Calculated properties

HSE06 (relaxed in HSE06) run on an O vacancy in amorphous In-Ga-Zn oxide (In:Ga:Zn = 2:1:2) (remark: a learned potential made the glass; not checked against measurements; the RPA puts such levels lower in energy) finished: spread (σ) between samples of the ε(+2/0) level, each charge at its own most stable site = 0.17 eV